{"compound": "platinum monosilicide", "space_group": "Pnma, No. 62", "system": "MnP-type structure, axes b < a < c, in tension along [010], other stresses relaxed", "method": "r2SCAN", "remark": "in r2SCAN the structure is unstable, or nearly so, even before it's strained", "minimum Pt–Si distance at maximum stress among atoms that are neighbors in the unstrained crystal [angstrom]": 2.4, "maximum Pt–Si bond length at peak stress (bonds as defined in the unstrained crystal) [angstrom]": 2.90, "minimum Si–Si distance at maximum stress among atoms that are neighbors in the unstrained crystal [angstrom]": 2.97, "length of the longest original Si–Si bond at the stress maximum [angstrom]": 2.97, "minimum Pt–Pt distance at maximum stress among atoms that are neighbors in the unstrained crystal [angstrom]": 2.82, "length of the longest original Pt–Pt bond at the stress maximum [angstrom]": 2.98}